Simulation summary

[optB88-vdW] Al2 Cu1 Ga1 La1 (Fmm2) (remark: doubtful: it includes the strain energy of another functional's geometry): enthalpy of mixing ΔH_mix from the I4mm end members LaCuGa3 and LaCuAl3 = -40.69 meV atom⁻¹